First-principles data

At the LDA level, N2 S2 Sb1 in C2/m shows a calculated band gap of 0.00 eV. According to HSE06, Ca1 O6 Pb1 Sn1 Sr1 in Pc has a calculated band gap of 2.59 eV. According to GGA-PBEsol, Pb1 Rb2 Se4 Sn1 Sr1 in Cm (remark: doubtful) has a hole mass (harmonic mean over directions) of 0.732 m_e. According to PET-OMat-S (machine-learned potential), ZrAgGa in F-43m has a longitudinal speed of sound in a polycrystal of 4.525 km/s, a transverse speed of sound in a polycrystal of 2.236 km/s and an elastic Debye temperature of 271.9 K. According to r2SCAN-L, Ta2Se in P4/nmm (+2.4% uniaxial strain along [100], other dimensions held) has a density of states within about 0.2 eV of the Fermi level of 0.589 states/eV per atom. At the optPBE-vdW level, Rb2NaCdF6 in Fm-3m shows a volume of 17.3 Å³ per atom. According to GGA-PBEsol, TiAlGe in P-62m has a lowest optical phonon at the zone centre (negative if imaginary) of 102.7 cm⁻¹. According to r²SCAN, Au2 La1 Sb2 Sr1 in P-3m1 has a volume of 27.8 Å³ per atom.